Simulation summary

With r2SCAN+rVV10, we obtain for a C atom (bonded to 2 H and C, and to Zn of the surface) of intact adsorbed C2H4 on hydroxyl-covered wurtzite-type ZnO(0001) bearing 5.6 bridge-bonded OH groups per square nanometer (adsorbed at an areal density of 0.92/nm²) (remark: the slab has an unscreened polarization field; a bond of the surface opens) a bond length C-H of 1.10 Å, a bond length C-C of 1.52 Å, a bond length C-Zn (to the surface) of 2.01 Å and a height above the adsorbate-free surface's top heavy atom of 0.9 Å. Calculations on the reaction Al(OH)3* → Al vacancy + Al(OH)3(g) at a top Al atom (originally bonded to 3 F and 3 O) on fluorinated α-Al₂O₃(0001) with 10.2×10¹⁴ F/cm² (after surface restructuring, in a cell of 1.37 nm²) with HSE06-D3(BJ)//r2SCAN+rVV10 (remark: not checked against measurements; a state may be metastable; the surface has many rebuilt forms, and lower ones may exist) yield a desorption energy of the etch product of 6.22 eV. Calculations on a Zn atom (bonded to 5 O at 2.02 to 2.29 Å; 2.4 Å from the defect's centre; 0.6 Å into the amorphous In3GaZn2O8 from the interface) at an O vacancy with added H (charge +3; 1.1 Å into the amorphous In3GaZn2O8 from the interface) in a stack of all-amorphous HfO₂-on-In₃GaZn₂O₈ stack with HSE06 ΔSCF (remark: atoms' shifts narrowly missed their lab check; one small model of the interface; includes a wider rearrangement of the stack; atoms move off their sites; the passivant doesn't stay bonded at the defect) yield a core-level Zn 2p binding-energy shift (relative to the mean line inside the amorphous In3GaZn2O8 without the defect) of 0.97 eV. Calculations on an O atom (bonded to 3 In and 1 Zn; 2.78 Å from the defect) at an O vacancy (charge 0; the missing O was bonded to 2 In and 2 Zn; nearest metals In at 1.3 Å, Zn at 2.1 Å, In at 2.4 Å, Zn at 3.1 Å and Zn at 3.1 Å) in amorphous multicomponent oxide with In, Ga and Zn cations in a mole ratio of 2:1:3 with HSE06 on r2SCAN geometries (remark: such values missed their lab check; a learned potential made the glass) yield a quadrupole coupling C_Q of ¹⁷O of 2.83 MHz. With DD-PBE0 on HSE06 geometries, we obtain for N substituting for O adjacent to N substituting for O in tetragonal hafnium orthosilicate in I4₁/amd (charge -1, spin 1/2, about C1 symmetry, nucleus: O with 1 Si at 1.63 Å and 2 Hf at 2.12 to 2.25 Å, 2.81 Å from the atom with the most spin) (remark: this charge is never the stable one; the sign means little, as η is near 1) a quadrupole coupling eQVzz/h of ¹⁷O of -2.74 MHz. With LAK on r2SCAN geometries, we obtain for an O atom (bonded to 3 Ga and 1 Zn; 2.68 Å from the defect) at interstitial H (charge -1; as H on metal; nearest metals In at 1.8 Å, Ga at 2.0 Å, Zn at 2.0 Å, Ga at 2.8 Å and Ga at 3.1 Å) in amorphous multicomponent oxide with In, Ga and Zn cations in a mole ratio of 3:2:1 (remark: such values missed their lab check; a learned potential made the glass; usually not the lowest form at this charge) a quadrupole coupling C_Q of ¹⁷O of -1.82 MHz. Calculations on Zn substituting for Si in zinc-blende Si₀.₅Ge₀.₅ (an ordered alloy, charge 0, spin 1, about C3v symmetry, nucleus: Ge with 4 Si at 2.40 to 2.41 Å, 3.91 Å from the atom with the most spin, mean of 6 alike) with HSE (remark: probably depends on the cell's size; the isotropic part lacks core polarization) yield a principal ⁷³Ge hyperfine value (smallest in size) of -0.02 MHz, a principal ⁷³Ge hyperfine value (middle in size) of -0.15 MHz and a principal ⁷³Ge hyperfine value (largest in size) of -2.96 MHz. Calculations on the two-HF pathway for Si–N cleavage in the Si(CH₃)(OH)₂-NHSiH₃ model of SiCN in aqueous solution (3 additional explicit water molecules, 1 M preassociated etchant, associative pathway) with PBE0-D3(BJ)/SMD//B3LYP-D4 (remark: this method missed its lab check) yield a Gibbs energy of the reactant complex relative to the separated reactants (25 °C) of 14.5 kJ/mol, a Gibbs energy of the first transition state relative to the separated reactants (Si-F forms, 25 °C) of 43.0 kJ/mol, a Gibbs energy of the intermediate relative to the separated reactants (adduct, 25 °C) of 4.9 kJ/mol, a Gibbs energy of the second transition state relative to the separated reactants (Si-N breaks, 25 °C) of 10.1 kJ/mol and a Gibbs energy of the product complex relative to the separated reactants (25 °C) of -44.3 kJ/mol. With r²SCAN, we obtain for an In atom (bonded to 4 O; to 5 O without the defect; 2.51 Å from the defect) at an O vacancy with one H 2.5 Å away (charge -1; as H on metal; the missing O was bonded to 4 In; the metals nearest to the vacant site are In at 1.9 Å, In at 2.0 Å, In at 2.5 Å, In at 2.7 Å and Ga at 3.6 Å) in amorphous InGaZnO4 of low density (5.53 g/cm³) (remark: such values missed their lab check, which had only other elements; a learned potential made the glass; metals trap two of the electrons, and in HSE06 such forms are almost never as stable as charge +1; includes a lasting rearrangement of the glass) a quadrupole coupling C_Q of ¹¹⁵In of 274 MHz and a field-gradient asymmetry η of 0.31. Calculations on Si2H6 adsorbed on Rh(211) precovered with 1.7 hfac per nm² (1.78 nm² cell, hfac: hexafluoroacetylacetonate) with RPBE//rev-vdW-DF2 (remark: the same calculation in rev-vdW-DF2 missed its lab check on clean surfaces; an adsorbed state may be short-lived; only a state on top of the layer, and a chemisorbed one may have been missed; it may split as it lands; the layer has a lower arrangement that the search missed) yield an adsorption energy (negative if bound) of 0.22 eV. With LAK on r2SCAN geometries, we obtain for an O atom (bonded to 1 In and 3 Zn; 3.45 Å from the defect) at an O vacancy (charge 0; the missing O was bonded to 1 In and 3 Zn; nearest metals In at 1.7 Å, Zn at 1.8 Å, Zn at 2.1 Å, Zn at 2.5 Å and In at 3.3 Å) in non-crystalline In-Zn oxide of metal composition In:Zn = 1:3 (remark: such values missed their lab check; a learned potential made the glass; it may ionize in a larger cell) a quadrupole coupling C_Q of ¹⁷O of 2.10 MHz. Calculations on vanadium substituting for Ga in beta-gallium(III) oxide (charge +1, spin 1/2, on the Ga site with 6 O at a mean 2.00 Å, about Cs symmetry, nucleus: Ga with 6 O at 1.93 to 2.08 Å, 3.07 Å from the atom with the most spin, mean of 2 alike) with HSE yield a quadrupole coupling eQVzz/h of ⁶⁹Ga of 15.3 MHz, a field-gradient asymmetry η of 0.33, a net spin on the atom (in its Voronoi cell) of 0.006 electrons, a net s spin on the atom (in its PAW sphere) of 0.004 electrons, a net p spin on the atom (in its PAW sphere) of 0.003 electrons and a net d spin on the atom (in its PAW sphere) of 0.001 electrons. Calculations on rutile TiO2 with 1 Lu for Ti and 1 F for O in 16 formula units (lowest arrangement found, stress-free, space group Cm) with GGA-PBEsol (remark: not checked against measurements; the rutile cell can't hold a distortion that may lower it) yield a lowest zone-center optical phonon (48-atom cell, no LO-TO splitting) of 22 cm-1 and a highest zone-center optical phonon (48-atom cell, no LO-TO splitting) of 809 cm-1. Calculations on the neutral F loss channel in DEA to gaseous NbF₅(AsH₃) leaving NbF₄(AsH₃)⁻ as a loosely bound complex with CCSD(T)//ωB97X-D3(BJ) (remark: not checked against measurements; a ground state's spin is unsure) yield a thermochemical threshold energy at 0 K of 3.82 eV. With RPBE//r2SCAN+rVV10, we obtain for the etch step (*Ge)(*GeF)2GeF + HF(g) → (*GeF)2GeF2 + *GeH (HF breaking the Ge-Ge back bond) on fluorine-terminated germanium (110) with one Ge-F bond per top-layer atom (cell area 1.36 nm²) (remark: not checked against measurements) an adsorption energy before reaction (negative if bound) of 0.03 eV and a reaction energy (from the separated reactants to the product) of 0.24 eV. With r2SCAN+rVV10, we obtain for initially bare Ta(110), after adsorbing 1.1 O per nm² (0.92 nm² cell) (remark: from a provisional projection) a mean ICOHP of the intact back bonds to Ta before the modification (surface Ta bonded to 1 O of the added atoms) of -2.38 eV and a mean ICOHP of the intact back bonds to Ta after the modification (surface Ta bonded to 1 O of the added atoms) of -2.04 eV.